Computed values

- Li2Sc2STe3 in C2, monoclinic: DFT (r2SCAN) mean bond length between the Sc site and its 4 nearest neighbours 2.705 Å
- ScBrI2 in C2/m: HSE06+D3 mean bond length between the Sc site and its 4 nearest neighbours 2.764 Å